Calculated properties

| compound | case | method | remark | result |
|---|---|---|---|---|
| gaseous SiCl(OMe) | name: chloro(methoxo)silicon | G0W0@ωB97X-D3(BJ)//ωB97X-D3(BJ) | - | electron binding energy of occupied level 1, numbered downward from the highest with degenerate levels taken together 9.9 eV; electron binding energy of occupied level 2, numbered downward from the highest with degenerate levels taken together 11.8 eV; electron binding energy of occupied level 3, numbered downward from the highest with degenerate levels taken together 12.4 eV; electron binding energy of occupied level 4, numbered downward from the highest with degenerate levels taken together 12.5 eV; electron binding energy of occupied level 5, numbered downward from the highest with degenerate levels taken together 14.9 eV; electron binding energy of occupied level 6, numbered downward from the highest with degenerate levels taken together 16.2 eV |
| gaseous HfOI2 | name: diiodooxohafnium | G0W0@ωB97X-D3(BJ)//ωB97X-D3(BJ) | not checked against measurements | electron binding energy of occupied level 1, numbered downward from the highest with degenerate levels taken together 10.1 eV; electron binding energy of occupied level 2, numbered downward from the highest with degenerate levels taken together 10.4 eV; electron binding energy of occupied level 3, numbered downward from the highest with degenerate levels taken together 10.6 eV; electron binding energy of occupied level 4, numbered downward from the highest with degenerate levels taken together 10.9 eV; electron binding energy of occupied level 5, numbered downward from the highest with degenerate levels taken together 11.8 eV; electron binding energy of occupied level 6, numbered downward from the highest with degenerate levels taken together 12.0 eV |
| gaseous Re(OH)3 | name: trihydroxorhenium | G0W0@ωB97X-D3(BJ)//ωB97X-D3(BJ) | not checked against measurements | electron binding energy of occupied level 1, numbered downward from the highest with degenerate levels taken together 7.2 eV; electron binding energy of occupied level 2, numbered downward from the highest with degenerate levels taken together 8.3 eV; electron binding energy of occupied level 3, numbered downward from the highest with degenerate levels taken together 8.4 eV; electron binding energy of occupied level 4, numbered downward from the highest with degenerate levels taken together 12.2 eV; electron binding energy of occupied level 5, numbered downward from the highest with degenerate levels taken together 12.6 eV; electron binding energy of occupied level 6, numbered downward from the highest with degenerate levels taken together 13.6 eV |
| gaseous FCO | name: fluoroformyl radical | G0W0@ωB97X-D3(BJ)//ωB97X-D3(BJ) | not checked against measurements | electron binding energy of occupied level 1, numbered downward from the highest with degenerate levels taken together 11.3 eV; electron binding energy of occupied level 2, numbered downward from the highest with degenerate levels taken together 14.6 eV; electron binding energy of occupied level 3, numbered downward from the highest with degenerate levels taken together 15.4 eV; electron binding energy of occupied level 4, numbered downward from the highest with degenerate levels taken together 18.0 eV; electron binding energy of occupied level 5, numbered downward from the highest with degenerate levels taken together 18.3 eV; electron binding energy of occupied level 6, numbered downward from the highest with degenerate levels taken together 18.6 eV |
| gaseous NO2 | name: nitrogen dioxide | G0W0@ωB97X-D3(BJ)//ωB97X-D3(BJ) | not checked against measurements | electron binding energy of occupied level 1, numbered downward from the highest with degenerate levels taken together 11.4 eV; electron binding energy of occupied level 2, numbered downward from the highest with degenerate levels taken together 13.0 eV; electron binding energy of occupied level 3, numbered downward from the highest with degenerate levels taken together 13.8 eV; electron binding energy of occupied level 4, numbered downward from the highest with degenerate levels taken together 14.1 eV; electron binding energy of occupied level 5, numbered downward from the highest with degenerate levels taken together 18.3 eV; electron binding energy of occupied level 6, numbered downward from the highest with degenerate levels taken together 19.0 eV |
| gaseous MgPhCl | name: chloro(phenyl)magnesium | G0W0@ωB97X-D3(BJ)//ωB97X-D3(BJ) | - | electron binding energy of occupied level 1, numbered downward from the highest with degenerate levels taken together 9.2 eV |
| gaseous YH(tBu)2 | name: bis(tert-butyl)hydridoyttrium | G0W0@ωB97X-D3(BJ)//ωB97X-D3(BJ) | not checked against measurements | electron binding energy of occupied level 1, numbered downward from the highest with degenerate levels taken together 7.5 eV; electron binding energy of occupied level 2, numbered downward from the highest with degenerate levels taken together 8.8 eV; electron binding energy of occupied level 3, numbered downward from the highest with degenerate levels taken together 11.8 eV; electron binding energy of occupied level 4, numbered downward from the highest with degenerate levels taken together 13.2 eV; electron binding energy of occupied level 5, numbered downward from the highest with degenerate levels taken together 13.5 eV; electron binding energy of occupied level 6, numbered downward from the highest with degenerate levels taken together 13.9 eV |
| gaseous WCl5(NHMe) | name: pentachloro(methylamido)tungsten | G0W0@ωB97X-D3(BJ)//ωB97X-D3(BJ) | not checked against measurements | electron binding energy of occupied level 1, numbered downward from the highest with degenerate levels taken together 10.3 eV; electron binding energy of occupied level 2, numbered downward from the highest with degenerate levels taken together 10.8 eV; electron binding energy of occupied level 3, numbered downward from the highest with degenerate levels taken together 10.8 eV; electron binding energy of occupied level 4, numbered downward from the highest with degenerate levels taken together 11.1 eV; electron binding energy of occupied level 5, numbered downward from the highest with degenerate levels taken together 11.4 eV; electron binding energy of occupied level 6, numbered downward from the highest with degenerate levels taken together 11.8 eV |
| gaseous Ni(O2CH) | name: (formato)nickel | G0W0@ωB97X-D3(BJ)//ωB97X-D3(BJ) | not checked against measurements | electron binding energy of occupied level 1, numbered downward from the highest with degenerate levels taken together 8.1 eV; electron binding energy of occupied level 2, numbered downward from the highest with degenerate levels taken together 8.7 eV; electron binding energy of occupied level 3, numbered downward from the highest with degenerate levels taken together 9.2 eV; electron binding energy of occupied level 4, numbered downward from the highest with degenerate levels taken together 9.4 eV; electron binding energy of occupied level 5, numbered downward from the highest with degenerate levels taken together 9.6 eV; electron binding energy of occupied level 6, numbered downward from the highest with degenerate levels taken together 9.6 eV |
| gaseous ZnEt(SMe) | name: ethyl(methanethiolato)zinc | G0W0@ωB97X-D3(BJ)//ωB97X-D3(BJ) | - | electron binding energy of occupied level 1, numbered downward from the highest with degenerate levels taken together 8.8 eV |
| gaseous InEt3 | name: triethylindium | G0W0@ωB97X-D3(BJ)//ωB97X-D3(BJ) | - | electron binding energy of occupied level 1, numbered downward from the highest with degenerate levels taken together 8.6 eV |
| gaseous MoHF4 | name: tetrafluorohydridomolybdenum | G0W0@ωB97X-D3(BJ)//ωB97X-D3(BJ) | not checked against measurements | electron binding energy of occupied level 1, numbered downward from the highest with degenerate levels taken together 10.3 eV; electron binding energy of occupied level 2, numbered downward from the highest with degenerate levels taken together 13.6 eV; electron binding energy of occupied level 3, numbered downward from the highest with degenerate levels taken together 13.9 eV; electron binding energy of occupied level 4, numbered downward from the highest with degenerate levels taken together 14.8 eV; electron binding energy of occupied level 5, numbered downward from the highest with degenerate levels taken together 14.9 eV; electron binding energy of occupied level 6, numbered downward from the highest with degenerate levels taken together 15.0 eV |
| gaseous SFBr | name: bromofluorosulfur | G0W0@ωB97X-D3(BJ)//ωB97X-D3(BJ) | - | electron binding energy of occupied level 1, numbered downward from the highest with degenerate levels taken together 9.7 eV; electron binding energy of occupied level 2, numbered downward from the highest with degenerate levels taken together 11.9 eV; electron binding energy of occupied level 3, numbered downward from the highest with degenerate levels taken together 12.6 eV; electron binding energy of occupied level 4, numbered downward from the highest with degenerate levels taken together 13.3 eV; electron binding energy of occupied level 5, numbered downward from the highest with degenerate levels taken together 16.9 eV; electron binding energy of occupied level 6, numbered downward from the highest with degenerate levels taken together 17.4 eV |
| gaseous MoOCl(OtBu) | name: (tert-butoxo)chlorooxomolybdenum | G0W0@ωB97X-D3(BJ)//ωB97X-D3(BJ) | not checked against measurements | electron binding energy of occupied level 1, numbered downward from the highest with degenerate levels taken together 8.4 eV; electron binding energy of occupied level 2, numbered downward from the highest with degenerate levels taken together 9.1 eV; electron binding energy of occupied level 3, numbered downward from the highest with degenerate levels taken together 11.1 eV; electron binding energy of occupied level 4, numbered downward from the highest with degenerate levels taken together 11.2 eV; electron binding energy of occupied level 5, numbered downward from the highest with degenerate levels taken together 11.4 eV; electron binding energy of occupied level 6, numbered downward from the highest with degenerate levels taken together 11.5 eV |
| gaseous Ge(OEt)4 | name: tetraethoxygermane | G0W0@ωB97X-D3(BJ)//ωB97X-D3(BJ) | - | electron binding energy of occupied level 1, numbered downward from the highest with degenerate levels taken together 10.4 eV; electron binding energy of occupied level 2, numbered downward from the highest with degenerate levels taken together 10.6 eV; electron binding energy of occupied level 3, numbered downward from the highest with degenerate levels taken together 11.3 eV; electron binding energy of occupied level 4, numbered downward from the highest with degenerate levels taken together 11.6 eV; electron binding energy of occupied level 5, numbered downward from the highest with degenerate levels taken together 12.0 eV; electron binding energy of occupied level 6, numbered downward from the highest with degenerate levels taken together 13.1 eV |
| gaseous TeH(SiH3) | name: hydrido(silyl)tellurium | G0W0@ωB97X-D3(BJ)//ωB97X-D3(BJ) | - | electron binding energy of occupied level 1, numbered downward from the highest with degenerate levels taken together 8.6 eV |
| gaseous EtCOMe | name: 2-butanone | G0W0@ωB97X-D3(BJ)//ωB97X-D3(BJ) | - | electron binding energy of occupied level 1, numbered downward from the highest with degenerate levels taken together 9.8 eV; electron binding energy of occupied level 2, numbered downward from the highest with degenerate levels taken together 12.6 eV; electron binding energy of occupied level 3, numbered downward from the highest with degenerate levels taken together 13.2 eV; electron binding energy of occupied level 4, numbered downward from the highest with degenerate levels taken together 14.5 eV; electron binding energy of occupied level 5, numbered downward from the highest with degenerate levels taken together 15.0 eV; electron binding energy of occupied level 6, numbered downward from the highest with degenerate levels taken together 15.4 eV |
| gaseous B(SiH3)2 | name: bis(silyl)boron | G0W0@ωB97X-D3(BJ)//ωB97X-D3(BJ) | not checked against measurements | electron binding energy of occupied level 1, numbered downward from the highest with degenerate levels taken together 7.8 eV; electron binding energy of occupied level 2, numbered downward from the highest with degenerate levels taken together 10.9 eV; electron binding energy of occupied level 3, numbered downward from the highest with degenerate levels taken together 11.2 eV; electron binding energy of occupied level 4, numbered downward from the highest with degenerate levels taken together 12.6 eV; electron binding energy of occupied level 5, numbered downward from the highest with degenerate levels taken together 12.9 eV; electron binding energy of occupied level 6, numbered downward from the highest with degenerate levels taken together 13.9 eV |
| gaseous Fe(C2H4)(CO)3 | name: tricarbonyl(ethylene)iron | G0W0@ωB97X-D3(BJ)//ωB97X-D3(BJ) | not checked against measurements; a ground state's spin is unsure | electron binding energy of occupied level 1, numbered downward from the highest with degenerate levels taken together 7.3 eV; electron binding energy of occupied level 2, numbered downward from the highest with degenerate levels taken together 7.5 eV; electron binding energy of occupied level 3, numbered downward from the highest with degenerate levels taken together 7.7 eV; electron binding energy of occupied level 4, numbered downward from the highest with degenerate levels taken together 8.0 eV; electron binding energy of occupied level 5, numbered downward from the highest with degenerate levels taken together 8.0 eV; electron binding energy of occupied level 6, numbered downward from the highest with degenerate levels taken together 8.4 eV |
| gaseous MoF2Cl3 | name: trichlorodifluoromolybdenum | G0W0@ωB97X-D3(BJ)//ωB97X-D3(BJ) | not checked against measurements | electron binding energy of occupied level 1, numbered downward from the highest with degenerate levels taken together 10.0 eV; electron binding energy of occupied level 2, numbered downward from the highest with degenerate levels taken together 11.5 eV; electron binding energy of occupied level 3, numbered downward from the highest with degenerate levels taken together 11.9 eV; electron binding energy of occupied level 4, numbered downward from the highest with degenerate levels taken together 12.0 eV; electron binding energy of occupied level 5, numbered downward from the highest with degenerate levels taken together 12.1 eV; electron binding energy of occupied level 6, numbered downward from the highest with degenerate levels taken together 12.3 eV |
| gaseous ZnMe2(thf) | name: dimethyl(tetrahydrofuran)zinc | G0W0@ωB97X-D3(BJ)//ωB97X-D3(BJ) | - | electron binding energy of occupied level 1, numbered downward from the highest with degenerate levels taken together 8.9 eV |
| gaseous N2 | name: nitrogen | G0W0@ωB97X-D3(BJ)//ωB97X-D3(BJ) | - | electron binding energy of occupied level 1, numbered downward from the highest with degenerate levels taken together 15.8 eV; electron binding energy of occupied level 2, numbered downward from the highest with degenerate levels taken together 16.9 eV; electron binding energy of occupied level 3, numbered downward from the highest with degenerate levels taken together 19.1 eV |
| gaseous WH2F4 | name: tetrafluorodihydridotungsten | G0W0@ωB97X-D3(BJ)//ωB97X-D3(BJ) | not checked against measurements | electron binding energy of occupied level 1, numbered downward from the highest with degenerate levels taken together 12.0 eV; electron binding energy of occupied level 2, numbered downward from the highest with degenerate levels taken together 14.8 eV; electron binding energy of occupied level 3, numbered downward from the highest with degenerate levels taken together 15.0 eV; electron binding energy of occupied level 4, numbered downward from the highest with degenerate levels taken together 15.5 eV; electron binding energy of occupied level 5, numbered downward from the highest with degenerate levels taken together 16.0 eV; electron binding energy of occupied level 6, numbered downward from the highest with degenerate levels taken together 16.4 eV |
| gaseous SiF3 | name: silicon trifluoride | G0W0@ωB97X-D3(BJ)//ωB97X-D3(BJ) | not checked against measurements | electron binding energy of occupied level 1, numbered downward from the highest with degenerate levels taken together 10.9 eV; electron binding energy of occupied level 2, numbered downward from the highest with degenerate levels taken together 16.0 eV; electron binding energy of occupied level 3, numbered downward from the highest with degenerate levels taken together 16.4 eV; electron binding energy of occupied level 4, numbered downward from the highest with degenerate levels taken together 17.1 eV; electron binding energy of occupied level 5, numbered downward from the highest with degenerate levels taken together 17.5 eV; electron binding energy of occupied level 6, numbered downward from the highest with degenerate levels taken together 17.9 eV |